Relaxed structures from a DFT study of the aqueous cleavage of the Si-Ge bond of Si(OH)3-Ge(GeH3)3 (a cluster model of SiGe) by HF2⁻; 3 further explicit waters

They can include metastable forms and fragments. Learned potentials proposed many of the starting structures.

The reactants' complex (2 F, 4 Ge, 19 H, 6 O and 1 Si atoms, charge -1, singlet), relaxed in B3LYP-D4 in a continuum of water:
32
pbc="F F F"
O -2.589 -0.825 0.667
Si -1.548 0.156 -0.135
O -2.362 0.549 -1.5
O -1.252 1.473 0.822
Ge 0.515 -0.966 -0.58
Ge 1.626 -0.178 -2.601
Ge 0.056 -3.349 -0.828
Ge 2.085 -0.723 1.272
F -1.365 2.255 -3.191
F 0.199 3.699 -2.365
O -1.402 -1.791 2.903
O 0.859 2.906 0.074
O -0.724 0.811 3.468
H -2.225 -1.253 1.487
H -1.962 1.197 -2.141
H -0.468 2.041 0.562
H 0.675 -0.208 -3.816
H 2.148 1.265 -2.434
H 2.837 -1.081 -2.925
H -0.497 -3.933 0.491
H 1.334 -4.138 -1.193
H -0.991 -3.61 -1.934
H 1.604 -1.486 2.526
H 2.279 0.758 1.661
H 3.469 -1.292 0.884
H -0.571 2.986 -2.777
H -1.113 -0.901 3.225
H -0.583 -2.225 2.615
H 0.672 3.203 -0.851
H 1.588 2.27 -0.001
H -0.937 1.137 2.562
H -1.357 1.254 4.052

The products' complex (2 F, 4 Ge, 19 H, 6 O and 1 Si atoms, charge -1, singlet), relaxed in B3LYP-D4 in a continuum of water:
32
pbc="F F F"
O 2.822 1.372 -0.261
Si 2.902 -0.249 -0.454
O 2.174 -0.785 -1.794
O 2.482 -1.035 0.892
Ge -1.084 0.899 -0.41
Ge -0.525 1.444 -2.717
Ge -0.91 2.878 0.995
Ge -3.266 -0.171 -0.302
F 4.487 -0.446 -0.696
F 0.8 -2.862 0.909
O 0.161 -2.506 -1.573
O 1.072 0.23 3.032
O -0.868 -1.775 2.613
H 1.99 1.774 0.032
H 1.388 -1.406 -1.743
H -0.053 -0.113 0.118
H -0.476 0.175 -3.595
H 0.841 2.155 -2.815
H -1.594 2.389 -3.308
H 0.565 3.333 1.068
H -1.74 4.044 0.416
H -1.4 2.603 2.432
H -4.384 0.797 -0.741
H -3.578 -0.645 1.136
H -3.304 -1.406 -1.229
H 1.813 -1.813 0.886
H 0.306 -2.704 -0.605
H -0.696 -2.054 -1.614
H 1.667 -0.075 2.318
H 0.319 -0.397 2.962
H -1.624 -1.433 2.113
H -0.287 -2.216 1.936

An intermediate (2 F, 4 Ge, 19 H, 6 O and 1 Si atoms, charge -1, singlet), relaxed in B3LYP-D4 in a continuum of water:
32
pbc="F F F"
O -2.958 -1.122 -0.452
Si -1.285 -1.006 -0.411
O -0.328 -2.352 -0.796
O -1.323 -1.464 1.287
Ge -0.2 1.114 -0.043
Ge -0.663 2.077 2.153
Ge -0.855 2.785 -1.696
Ge 2.238 0.972 -0.172
F -3.072 -0.944 2.84
F -1.311 -0.596 -2.175
O 2.106 -2.758 0.405
O 0.967 -0.491 -3.675
O 1.091 -1.469 2.599
H -3.33 -0.908 -1.319
H -0.13 -2.417 -1.742
H -0.458 -1.456 1.766
H -0.023 3.478 2.303
H -2.18 2.245 2.399
H -0.106 1.2 3.298
H -2.394 2.859 -1.846
H -0.277 2.472 -3.095
H -0.369 4.203 -1.31
H 2.865 0.583 1.187
H 2.865 2.323 -0.592
H 2.709 -0.085 -1.202
H -2.326 -1.151 2.159
H 2.732 -2.202 -0.083
H 1.244 -2.633 -0.064
H 0.141 -0.492 -3.146
H 1.663 -0.319 -3.022
H 1.377 -0.542 2.581
H 1.589 -1.903 1.863

An intermediate (2 F, 4 Ge, 19 H, 6 O and 1 Si atoms, charge -1, singlet), relaxed in B3LYP-D4 in a continuum of water:
32
pbc="F F F"
O 1.789 -0.948 3.61
Si 1.312 -1.503 2.168
O 2.234 -1.08 0.907
O -0.27 -1.166 1.942
Ge -1.206 -1.187 -1.192
Ge 0.513 -1.429 -2.968
Ge -3.088 -2.035 -2.57
Ge -1.645 1.211 -1.678
F 2.308 1.598 3.851
F 1.487 -3.101 2.279
O 1.08 2.538 2.08
O -1.307 1.404 2.262
O 1.931 1.357 -0.205
H 1.995 0.016 3.732
H 2.115 -0.199 0.467
H -0.623 -1.3 1.011
H 0.144 -0.914 -4.393
H 0.939 -2.91 -3.196
H 1.843 -0.695 -2.624
H -3.043 -3.578 -2.779
H -4.479 -1.775 -1.919
H -3.216 -1.448 -4.009
H -0.354 2.091 -1.617
H -2.272 1.588 -3.055
H -2.584 1.884 -0.628
H 1.728 2.062 3.006
H 1.443 2.172 1.231
H 0.147 2.169 2.144
H -1.826 1.566 1.457
H -1.016 0.467 2.19
H 1.202 1.445 -0.846
H 2.718 1.7 -0.659
